bare (101) surface of anatase TiO₂, ordered monolayer of the thiol C11H25NS (R-SH → RS* + H*, R = 11-aminoundecyl, H* on a surface anion) by rev-vdW-DF2 (remark: not checked against measurements; a small difference, which magnifies errors; at one density or more, protons moved, so the layer isn't quite the equation's product) => reaction energy per added molecule (on going from 2.58 to 3.45 per nm², negative if favourable) -1.5 eV, reaction energy per added molecule (on going from 3.45 to 5.17 per nm², negative if favourable) -1.8 eV